Computed values

tetragonal LiKB2O4 (I-4) by PBEsol (remark: doubtful: the cell and its end members may not have kept one structure) => formation energy referenced to the I-42d phases of KBO2 and LiBO2 151.5 meV/atom